Simulation summary

Task: estimate the optB88-vdW//r2SCAN+rVV10 result for dicarbonyl(cyclopentadienyl)(ethyl)ruthenium adsorbed on amorphous TiO2 with 4.1 OH per nm² (1.46 nm² cell) (remark: not checked against measurements; one patch of a glass that a learned potential made).
Answer: adsorption energy for molecular (undissociated) adsorption, negative if favorable -1.16 eV

Task: estimate the scalar-relativistic CCSD(T) result for a free pair of neutral zirconium and rhodium atoms (lowest potential curve found, separated-atom asymptote set to zero) (remark: not checked against measurements; less sure, as one determinant describes the pair poorly).
Answer: interaction potential at an internuclear distance of 2 Å -4.926 eV

Task: estimate the transition-state theory on optB88-vdW//r2SCAN+rVV10 result for (cyclopentadienyl)tris(dimethylamido)hafnium adsorbed on a full inhibitor layer of trimethoxy(phenyl)silane (bound by SiPh(OMe)3 → SiC9H13O3* + ½ H2; 1.3 per nm²) on bare W(110) surface (1.48 nm² supercell, gas pressure 10 Pa) (remark: not checked against measurements; with estimated vibrations).
Answer: base-10 logarithm of the equilibrium fractional coverage of the intact adsorbate at 250 °C, without reactions -2.5

Task: estimate the LDA result for Ce-substituted Pca2₁ ZrO2, 12.5% of cation sites ((111) film, +2% biaxial strain, Zr28Ce4O64 SQS cell, single domain, axis 1 = long axis, axis 3 ∥ P (fluorite reference)) (remark: not checked against measurements).
Answer: elastic tensor component C44 74 GPa, elastic tensor component C55 64 GPa and elastic tensor component C66 94 GPa